Simulation summary

PBEsol gives ordered Mg0.6Zn0.4 in No. 71 (remark: doubtful: it relaxed to a cell whose proportions differ from the given one's by over 8%) an average volume per atom of 19 Å^3/atom.

vdW-DF2 predicts that Hg3As2I2 in No. 12 (under an applied pressure of 1 GPa) has an average volume per atom of 36 Å^3/atom.

PET-MAD-S 1.6 (machine-learned potential) predicts that ScZnAsO in P4/nmm has a B_0 of 84 GPa.

PBEsol predicts that HfRh2Ga in Immm has an average volume per atom of 15 Å^3/atom.